| Compound | System | Theory | Remark | Result |
|---|---|---|---|---|
| α-cristobalite SiO<sub>2</sub>(101) with 4.9 Q3 silanols (single Si-OH) per nm² | reaction O-Hf(C5H5)(NMe2)2* + O3 → O-Hf(NMe2)2(C5H5O3)* (oxidant's insertion; following O-H* + HfCp(NMe2)3 → O-Hf(C5H5)(NMe2)2* + HNMe2; the grafted Hf is bonded to one O of the surface), surface cell area 1.63 nm² | r²SCAN+rVV10 | - | TS bond distance C-O, shorter of the two bonds formed in the reaction 1.66 Å; distance between C and O at the transition state, the longer of two bonds the reaction forms 2.67 Å; lower bound on the imaginary mode frequency at the first-order saddle point 245 cm⁻¹ |
| gas-phase dissociative electron attachment e⁻ + ZrCpF → ZrCp + F⁻ | - | ωB97M-V//ωB97X-D3(BJ) | not checked against measurements; a ground state's spin is unsure | minimum energy thermochemically required for the reaction at 0 K 3.60 eV |
| bare Si(100), with buckled dimers (p(2×2)) | C atom (in C3H8N; bonded to 2 H, N and C) of the adsorbed product of the step Hf(NEtMe)4 → Hf(NEtMe)3* + NEtMe*, coverage 0.85 per nm² | r²SCAN ΔSCF on r²SCAN+rVV10 geometries | its lab check passed, but had no case like this; the product may have lower forms | C 1s XPS peak position on a binding-energy scale zeroed at the adsorbate-free surface's vacuum level and calibrated with one measured line 290.43 eV |
| melt-quenched amorphous InGaZnO<sub>4</sub> (quench rate 270 K/ps) | In atom (bonded to 6 O; 3.74 Å from the defect) at interstitial H (charge -1; as H on metal; nearest metals Ga at 1.6 Å, Zn at 3.0 Å, In at 3.0 Å, Zn at 3.1 Å and Ga at 3.2 Å) | r²SCAN | such values missed their lab check, which had only other elements; a learned potential made the glass; usually not the lowest form at this charge; includes a lasting rearrangement of the glass | ¹¹⁵In NQCC (C_Q) -307 MHz; asymmetry parameter η of the electric field gradient tensor 0.51 |